DFT results

[PET-OMat-S (machine-learned potential)] ordered Cd₀.₂Hg₀.₂Zn₀.₆S in R3m, (11-20) face, slab thickness = 7.8 Å: surface energy σ = 0.26 J m⁻²
[DFT-PBEsol] ordered Ba₀.₅Sr₀.₅O in P4/mmm, (110) face, slab thickness = 8.0 Å: surface energy σ = 0.41 J m⁻²
[SevenNet-l3i5 (machine-learned potential)] ordered Ta₀.₅Nb₀.₅WMo in Amm2, (010) face, slab thickness = 9.0 Å: surface energy σ = 2.42 J m⁻²
[DFT-PBEsol] wurtzite AlAs, (11-20) face, slab thickness = 6.0 Å: surface energy σ = 0.78 J m⁻²
[MEAM (force field)] FePd in R-3m, (11-20) face, slab thickness = 6.8 Å: surface energy σ = 2.03 J m⁻²
[DFT-PBEsol] ordered TaAs₁.₅P₀.₅ in Cm, (010) face, slab thickness = 10.0 Å: surface energy σ = 1.94 J m⁻²
[r²SCAN+rVV10] ordered AlP₀.₄As₀.₆ in I-4m2, (100) face, slab thickness = 4.0 Å (remark: doubtful: it includes the strain energy of another functional's geometry): surface energy σ = 0.85 J m⁻²
[PBE+D3(BJ)] GeSi₂N₄ in P2₁/m, (010) face, slab thickness = 4.4 Å (remark: doubtful: it includes the strain energy of another functional's geometry): surface energy σ = 2.87 J m⁻²
[DFT (LDA)] In₂GaAs₂Sb in P3m1, (11-20) face, slab thickness = 6.6 Å (remark: doubtful: it includes the strain energy of another functional's geometry): surface energy σ = 0.59 J m⁻²
[PET-OMat-S (machine-learned potential)] PdNiGeSi in Pmn2₁, (100) face, slab thickness = 5.0 Å: surface energy σ = 1.14 J m⁻²
[DFT-PBEsol] Lu₂Se₃ in Immm, (010) face, slab thickness = 5.5 Å: surface energy σ = 0.41 J m⁻²
[PET-OMAD-S (machine-learned potential)] zinc-blende CuI, (110) face, slab thickness = 14.7 Å: surface energy σ = 0.16 J m⁻²
[DFT-PBEsol] TiS in P63/mmc, (10-10) surface, 11.1 Å film: surface energy σ = 1.31 J m⁻²
[PET-OMat-S (machine-learned potential)] Zr₄CN₃ in C2/m, (010) face, slab thickness = 4.9 Å: surface energy σ = 2.71 J m⁻²
[PET-OMat-S (machine-learned potential)] TaNb₂CN₂ in Immm, (001) face, slab thickness = 14.0 Å: surface energy σ = 1.42 J m⁻²
[PET-OMat-S (machine-learned potential)] Si₂CGe in Cm, (010) face, slab thickness = 5.2 Å: surface energy σ = 0.89 J m⁻²